According to HSE06 ΔSCF on r2SCAN geometries, a Ga atom (neighbours O at 1.85, 1.87, 1.96 and 2.11 Å; H at 1.61 Å; nearest metal Ga at 2.72 Å; 1.61 Å from the defect) at interstitial H (charge -1; as H on metal; nearest metals Ga at 1.6 Å, Ga at 1.8 Å, Ga at 2.6 Å, Zn at 2.7 Å and Zn at 3.4 Å) in reduced-density amorphous InGaZnO4 (ρ = 5.24 g cm⁻³) (remark: not checked against measurements; a learned potential made the glass; usually not the lowest form at this charge; without the cell's charged background, about 0.2 eV higher per unit of positive charge) has a Ga 2p XPS binding energy shift vs. the mean over Ga atoms in the defect-free film of -0.30 eV.